Crystal  Symmetry  Case  Method  Most positive stable charge [e]
cubic Y2O3  Ia-3, No. 206  tantalum at the yttrium position (TaY), substitutional on Wyckoff letter d (multiplicity 24), surrounded by 6 oxygen atoms averaging 2.28 Å away  HSE06  2